Calculated properties

Within PBE0@PBE, a nanosheet of Bi2Te2Se (space group R-3m) (3-layer stack) is found to have an ionisation energy of 5.38 eV.

Within DFT-PBE, an AlGa2InP4(010) slab (space group Cm) (9.9 Å thick film) is found to have an ionisation energy of 5.40 eV.

LaScTa2O8 (space group C222) was studied in LAK (remark: doubtful: it includes the strain energy of another functional's geometry), where its formation energy per atom equals -3.50 eV per atom.

tetragonal WSi2 (space group I4/mmm) was studied in DFT-PBEsol, where its DOS within ~0.2 eV of EF equals 0.090 states/eV per atom.

Within DFT-PBE, an Ag3LiBr4(010) slab (space group C2/m) (6.1 Å thick film) is found to have an E_vac − E_CBM of 4.17 eV.

Within DFT-PBEsol, a CaAl2Si2-type Cd2BaAs2(10-11) slab (space group P-3m1) (10.6 Å thick film) is found to have an E_vac − E_CBM of 3.25 eV.

Within DFT-PBEsol, the (010) surface plane of Ca2CuO3 (dicalcium cuprate) (space group Immm) (5.7 Å thick film) is found to have a work function φ of 3.77 eV.

A Pd-for-Co substitution (Pd_Co) (next to 4 Si and 4 V) in V2Co3Si4 (space group P-3m1) (8.33% Pd doping) was studied in DFT-PBEsol, where its DOS within ~0.4 eV of EF equals 0.529 states/eV per atom.

Zn2CdSSe2 (space group P3m1) was studied in DFT-PBEsol, where its a equals 4.025 Å, its unit-cell edge length c equals 9.882 Å, its calculated density equals 5.189 g/cm^3, its average nearest-neighbor distance ⟨dNN⟩ equals 2.408 Å and its shortest interatomic distance equals 2.311 Å.

Within DFT (LDA), the (010) surface of Mg2Cu (space group Fddd) (8.9 Å film) (remark: doubtful: it includes the strain energy of another functional's geometry) is found to have a specific surface energy of 1.09 J m⁻².

Within PET-OMAD-S+D3(BJ) (machine-learned potential), a nanosheet of SnSSe (space group P3m1) (1-layer-thick film) is found to have a cleavage energy of 0.54 J m⁻².

Within PBE+D3(BJ), a sheet of CdI2-type MgI2 (space group P-3m1) (1 layer) is found to have an ionisation energy of 6.34 eV.

Within DFT-PBE, a Ga-for-Hg substitution (GaHg) in Hg3Cd3S3Te2Se (space group P31m) (1 of 9 replaced) is found to have an a of 7.646 Å, a unit-cell edge length c of 7.143 Å, an average bond length at the dopant site (4 nearest neighbors) of 2.536 Å and a ΔV_atom/V_atom of -0.466 %.

A Te-for-I substitution (TeI) (site 1 of 3) in Ag4BrI3 (space group P3m1) (1 of 12 replaced) was studied in PBE+D3(BJ) (remark: doubtful), where its net magnetic moment of the simulation cell (spin only) equals 0.300 μB and its maximum local spin moment equals 0.062 μB.

Within r2SCAN+D3(BJ), a neutral H interstitial defect (H_i) in K6Si2O7 (space group P2_1/c) (supercell of 30 atoms) is found to have a calculated largest energy gap near the Fermi level of 3.270 eV and a calculated HOMO-LUMO gap of 0.485 eV.

Within PBE0, a Lu-for-Ba substitution (LuBa) in tetragonal barium dioxide (1 of 8 replaced) is found to have a calculated HOMO-LUMO gap of 3.739 eV, a net magnetic moment of the simulation cell (spin only) of 1 μB and a maximum local spin moment of 0.493 μB.

Sn2CoMnO6 (space group R3) was studied in rigid-ion Morse (force field) (remark: not the ground state), where its atomic volume equals 11.5 A^3/atom.

A Sb-for-Sn substitution (SbSn) (8-fold site) in shandite Sn2Co3S2 (25% Sb doping) was studied in DFT-PBEsol, where its net magnetic moment of the simulation cell (spin only) equals 2.966 μB and its maximum local spin moment equals 0.565 μB.

Within DFT (LDA), the (001) surface of MnNi2Ge2 (space group Cmcm) (9.6 Å film) (remark: doubtful) is found to have an average nearest-neighbor distance ⟨dNN⟩ of 2.297 Å, a slab thickness between the outermost nuclei of 7.715 Å and a shortest interatomic distance of 2.256 Å.

A Se-for-Cl substitution (SeCl) in CaFCl (space group Pmmn) (25% Se doping, +1.2% biaxial strain in the (100) plane) was studied in DFT-PBEsol, where its net magnetic moment of the simulation cell (spin only) equals 1 μB and its maximum local spin moment equals 0.343 μB.

A Nb-for-Ti substitution (NbTi) in TiHf2Se6 (space group P-3m1) (1 of 4 replaced) was studied in DFT-PBE, where its DOS within ~0.4 eV of EF equals 0.221 states/eV per atom.

ZrHf (space group P-6m2) was studied in DFT-PBEsol, where its formation energy per atom equals 0.00 eV per atom.

Within mBJ, CdZn2MgO4 (space group Pm) is found to have a CBM effective mass of 0.36 m₀.

The (111) surface plane of cuprite (red copper oxide) (9.8 Å thick film) was studied in PBEsol+U (remark: doubtful: it includes the strain energy of another functional's geometry), where its specific surface energy equals 0.91 J m⁻².